Calculations on a vacuum-separated ZrO2 (010) slab containing 6 cation planes and constructed from the non-centrosymmetric orthorhombic structure (space group Pca2_1) (polar axis c, with 1 H2O taken up on each face per 27 Å² cell) with r²SCAN+rVV10 (remark: not checked against measurements) yield a relative polar displacement (film center/bulk, along P_bulk) of 111 %, a magnitude of the lateral cation–anion polar displacement at the film's mid-thickness of 0.320 Å and an out-of-plane polar displacement of cations relative to anions at the film centre (magnitude) of 0.000 Å. With BEEF-vdW on rescaled rev-vdW-DF2 geometries, we obtain for Si in place of one Ni atom in the top plane of the Ni-terminated δ-Ni2Si(100) surface (axes b < a < c) (remark: the same calculation in rev-vdW-DF2 missed its lab check on pure metals; the clean slab may be magnetic) an E_sub (Si from Si(s), Ni to FM Ni(s)) of 0.03 eV. Calculations on the (21-30) 180° domain wall in wurtzite AlP (an IDB* with a kink every 2½ cells, whose step moves those kinks, at -3% biaxial strain across the polar axis) with PBEsol (remark: not checked against measurements) yield a domain wall energy of 275.3 mJ/m², a domain-wall motion barrier per unit wall area of 180.9 mJ/m² and a polarization change across the domain wall of 197.8 μC/cm². With harmonic transition-state theory on RPBE//rev-vdW-DF2, we obtain for the reaction MoCp(NO)* → Mo(Cp)* + NO* on Mo(111) (remark: only an estimate, as no saddle converged; a reactant or product has no intact minimum) a common logarithm of the rate constant of the back reaction in s⁻¹ per site, at 300 °C and unit coverages of 1.2.